Computed values

Formula & Space group & Case & Method & Remark & ⁴⁷Ti quadrupolar coupling constant [MHz] \\
\hline
rutile TiO$_2$ & P4$_2$/mnm & F–F complex (F$_{\mathrm{O}}$–F$_{\mathrm{O}}$), charge 0, spin 1, about C2 symmetry, nucleus: Ti with 6 O at 1.91 to 2.00 Å, 3.56 Å from the atom with the most spin, mean of 2 alike & r2SCAN on HSE06 geometries & not checked against measurements & -14.0 \\